tungsten disilicide [No. 139], vacancy-mediated migration of Re, on W's site, paired with a vacancy of W by PBEsol on r²SCAN geometries (remark: the same calculation in r2SCAN missed its lab check; may not be converged with the cell's size; a structure wasn't relaxed in its final electronic state; an upper bound) -> activation energy of diffusion at a fixed vacancy concentration 6.82 eV
monoclinic gallia, pair made of a Zn-on-Ga substitution and a S-on-O substitution, charge +3, at a 6-fold site of Ga and a 4-fold site of O, C1 but nearly Cs symmetry, local vibrational mode: the highest of 2 by DFT (r2SCAN) -> share of the mode's kinetic energy (on an O 1.58 Å from the defect's S, the higher in share of 2 such) 0.44, share of the mode's kinetic energy (on the defect's S) 0.25, share of the mode's kinetic energy (on an O 1.58 Å from the defect's S, the lower in share of 2 such) 0.24
bare Ti(0001) facet, reaction WF6 → WF5* + F* (dissociative adsorption), 1.19 nm² cell by rev-vdW-DF2//r²SCAN+rVV10 (remark: not checked against measurements; its electronic state is in doubt; may bind too weakly, as it quenches the slab's magnetism in r2SCAN+rVV10; r2SCAN+rVV10's magnetism here may be an artefact) -> adsorption energy before reaction (negative if bound) -2.41 eV
Zn on Al's site near the interface of amorphous Al2O3 on amorphous InGaZn4O7, 0.9 Å into the amorphous Al2O3 from interface 2, at a site bonded to 5 O by TASK (remark: one site in one model; the glass itself may hold the carrier; not converged with the cell's size; the same calculation in HSE06 missed its lab check) -> transition level above valence band of amorphous InGaZn4O7 (0/-1) 0.23 eV
perovskite (SrZrO3)_8 containing 1 Zr-site Y and 1 O-site F, lowest arrangement found, stress-free, space group P1, pseudocubic axes a ≤ b ≤ c by DFT (LDA) (remark: the same calculation in PBEsol on the r2SCAN+rVV10 structure missed its lab check) -> optical permittivity along a 4.42, optical permittivity along b 4.53, optical permittivity along c 4.53
(110) MgF2 surface, reaction Mg(OiPr)* + F* → Mg vacancy + MgF(OiPr)(g) at a top Mg atom (originally bonded to 5 F), 1.58 nm² cell by r²SCAN+rVV10 (remark: not checked against measurements) -> desorption energy of the etch product 6.52 eV
titanium monocarbide [No. 225], helium trapped by the carbon vacancy by RPBE on rescaled r²SCAN geometries (remark: not checked against measurements) -> log10 of the vacancies per host atom needed to trap half of the He (100 °C) -33.6, log10 of the vacancies per host atom needed to trap half of the He (400 °C) -18.3, log10 of the vacancies per host atom needed to trap half of the He (800 °C) -11.2
clean m-HfO2(001), surface Hf atom (bonded to 6 O; 0.9 Å below the adsorbate-free surface's top heavy atom) beside reacted BF3 (split into BF2 (on Hf and O) and F (on Hf)), coverage 0.95 per nm² by r²SCAN ΔSCF on r²SCAN+rVV10 geometries (remark: its lab check passed, but had no case like this; the surface is metastable, as it has a lower form; other products may be lower; less sure for a transition metal in a compound) -> core-level Hf 4f7/2 binding-energy shift (relative to the substrate's own line) 0.15 eV, initial-state part of the Hf 4f7/2 shift (relative to the substrate's own line) -0.06 eV, final-state (screening) part of the Hf 4f7/2 shift (relative to the substrate's own line) 0.21 eV
Si [Fd-3m], Hf on Si's site at the 90° Shockley partial, Burgers vector 1/6⟨112⟩, line along ⟨110⟩, glide plane (111), core structure: glide set, with the double-period reconstruction, one defect per 15.4 Å of line by dielectric-dependent r²SCAN hybrid on r²SCAN geometries (remark: the same calculation in r2SCAN missed its lab check) -> binding energy to the dislocation (positive if they attract, charge 0) 1.17 eV
Rh(111) with no preadsorbed species, band of the C-H stretch of CH bonded to two C and Rh (the lower in wavenumber of 2 such; one mode per cell) at the reacting site before the step C5H5* + H* → CpH (earlier: CpH dissociates at a bond to H), 1.0 nm² cell by rev-vdW-DF2 (remark: not checked against measurements) -> infrared intensity (per cell, field normal to the surface) 0.2 km/mol
cubic yttrium(III) oxide, pair made of a N-on-O substitution and a Ge-on-Y substitution, charge -1, spin 1/2, on the Y site with 6 O at a mean 2.28 Å, about C1 symmetry, nucleus: Y with 5 O at 2.24 to 2.35 Å and 1 N at 2.30 Å, 3.64 Å from the atom with the most spin by DD-PBE0 on HSE06 geometries (remark: this charge is never the stable one) -> net spin on the atom (in its Voronoi cell) 0.016 electrons
Nb(CH3)3Cl2* → Nb(CH2)(CH3)2Cl2* + H* on Cl-precovered, Si-terminated NbSi2(10-12) (7.8 Cl/nm²), 1.53 nm² cell by r²SCAN+rVV10//rev-vdW-DF2 (remark: the same calculation in rev-vdW-DF2 missed its lab check on clean surfaces' barriers; the layer has a lower arrangement that the search missed; the surface itself rearranges; the layer rearranges into a higher form than its reference, and a lower one may exist) -> energy of the transition state relative to the gas-phase reactant 1.35 eV
bare (111)-oriented palladium surface, C atom (bonded to H and 2 C, and to Pd of the surface) of intact adsorbed Ru(EtCp)2, coverage 0.95 per nm² by r²SCAN ΔSCF on r²SCAN+rVV10 geometries (remark: not checked against measurements; partly dissociated, with a bond stretched by over 18%) -> core-level C 1s binding-energy shift (relative to C bonded to H, 2 C and Ru in gaseous Ru(EtCp)2, 1.43, 1.43 and 2.18 Å from its heavy neighbours, after adding the adsorbate-free surface's work function) -0.75 eV, initial-state part of the C 1s shift (relative to C bonded to H, 2 C and Ru in gaseous Ru(EtCp)2, 1.43, 1.43 and 2.18 Å from its heavy neighbours, after adding the adsorbate-free surface's work function) 1.80 eV, final-state (screening) part of the C 1s shift (relative to C bonded to H, 2 C and Ru in gaseous Ru(EtCp)2, 1.43, 1.43 and 2.18 Å from its heavy neighbours, after adding the adsorbate-free surface's work function) -2.55 eV
hydroxylated (001) surface of anatase TiO2 with 4.7 terminal OH groups per nm², I atom (in I2Ti; bonded to Ti; accepting an H bond from O; one of 2 alike) of the adsorbed product of the step O-H* + O-TiI3* → (O)2TiI2* + HI (earlier: TiI4 binds at O-H and loses I as HI), coverage 0.78 per nm² by r²SCAN ΔSCF on r²SCAN+rVV10 geometries (remark: not checked against measurements; the real surface's full reconstruction is left out; the product may have lower forms) -> core-level I 3d5/2 binding-energy shift (relative to I bonded to Ti in gaseous titanium tetraiodide) -1.10 eV, initial-state part of the I 3d5/2 shift (relative to I bonded to Ti in gaseous titanium tetraiodide) -0.31 eV, final-state (screening) part of the I 3d5/2 shift (relative to I bonded to Ti in gaseous titanium tetraiodide) -0.79 eV
vacant C site near the interface of SiO2 on 4H-SiC(1-100), 1.2 Å into the 4H-SiC from interface 2, at a site bonded to 4 Si by TASK (remark: one site in one model; not converged with the cell's size; the same calculation in HSE06 missed its lab check) -> transition level above valence band of 4H-SiC (+2/0) 1.32 eV
germanium interfacial diffusion at the coincidence-lattice interface of Rh(111) against Al-terminated Al2O3(0001) in its α phase, matched at 3:1 surface cells, rotated by 30°, Al2O3 strained by -2.2% and -2.2% by DFT (PBEsol) (remark: the same calculation in r2SCAN missed its lab check; an idealized interface; the cell's two interfaces act on each other across the thin layer) -> activation energy including any defect formation (along [-101]) 2.18 eV, activation energy including any defect formation (along [1-21]) 2.18 eV, activation energy in the easiest direction minus the bulk's -1.27 eV, activation energy in the easiest direction minus the bulk's, plus the segregation energy -1.58 eV
α-cristobalite SiO2(101) with 4.9 single silanols per nm², reaction O-H* + BCl3 + NH3 → O-BCl2* + NH3·HCl (first ligand exchange), 1.63 nm² cell by HSE06-D3(BJ)//r²SCAN+rVV10 (remark: the saddle covers only a later part of the step) -> calculated gap of the thin slab with its surface states (at the transition state) 5.92 eV
amorphous In-Zn oxide (In:Zn = 1:5), nearest metal to an H on metal at an O vacancy holding two H (charge 0) by LAK on r²SCAN geometries (remark: such values missed their lab check; a learned potential made the glass) -> size of the quadrupole coupling C_Q of ⁶⁷Zn (mean over 10 sites where that is Zn) 21.3 MHz, size of the quadrupole coupling C_Q of ⁶⁷Zn (lowest of 10 sites where that is Zn) 9.4 MHz, size of the quadrupole coupling C_Q of ⁶⁷Zn (highest of 10 sites where that is Zn) 55.5 MHz, scatter (1σ) of the size of the quadrupole coupling C_Q of ⁶⁷Zn (over 10 sites where that is Zn) 14.5 MHz
hydrogen interstitial defect in amorphous In-Hf-Zn oxide of metal composition In:Hf:Zn = 3:1:2, charge -1, as a hydroxyl whose O is bonded to In at 2.16 Å, Zn at 2.21 Å, In at 2.26 Å, with the next O 2.31 Å from H by DFT (r2SCAN) (remark: a learned potential made the glass; this method's wavenumbers just missed their lab check) -> harmonic O-H stretch wavenumber 3659 cm-1, O-H bond length 0.971 Å, Bader charge of H 0.58 e
ferroelectric LiNbO3 [R3c], Hf on Nb's site by DFT (r2SCAN) -> Bader charge of the Hf atom (defect charge +1) 2.72 e
β-Si3N4(0001) with 6.0 NH2/nm² and 6.0 NH/nm², band of the symmetric C-H stretch of CH2 bonded to C and N (mixed with the symmetric C-H stretch of CH3 bonded to N; one mode per cell) at the reacting site before the step N-Hf(NH2)(NEtMe)2* + NH3 → N-Hf(NH2)2(NEtMe)* + HNEtMe (earlier: Hf(NEtMe)4 binds at N-H and loses NEtMe as HNEtMe, then NH3 replaces the grafted group's NEtMe with NH2, releasing HNEtMe), 1.5 nm² cell by r²SCAN+rVV10 -> mean length of the stretching bonds 1.106 Å, Cartesian force constant between the bond's two atoms (along the bond) 25.8 eV/Å², share of the named motion in the band 66 %
the first transition state in the aqueous cleavage of the Si-N bond of Si(NH2)2(OH)-NHSiH3 (a cluster model of silicon nitride) by H3PO4, 2 further explicit waters, etchant at 1 mol/L, associative path; at this point: Si-O forms and H transfer by B3LYP-D4/C-PCM -> Si-N distance (bond to the leaving group) 1.693 Å, magnitude of the imaginary frequency 90 cm-1, Si-O distance (forming bond) 2.452 Å, angle between the forming bond and the bond to the leaving group 77 degrees
a Si vacancy near the interface of SiO2 on Si(111), 4.9 Å into the Si from interface 1, at a site bonded to 4 Si, Fermi level at the VBM of Si, against Si by HISS (remark: one site in one model; a nearby site is lower; a lower state of another sort isn't counted; not checked against measurements) -> formation energy (charge +1) 4.10 eV, formation energy (charge 0) 4.36 eV, formation energy (charge -1) 5.33 eV
molybdenum phosphide [No. 187], vacancy-mediated migration of Sn, on Mo's site, paired with a vacancy of Mo by RPBE on r²SCAN geometries (remark: not checked against measurements; a structure wasn't relaxed in its final electronic state; an upper bound; activation energies built on it missed their lab check) -> migration barrier (within the (001) plane) 3.61 eV, upper bound on the migration barrier (in all three dimensions) 4.21 eV, top of the highest hop in which the guest moves (above the lowest guest-vacancy pair) 0.64 eV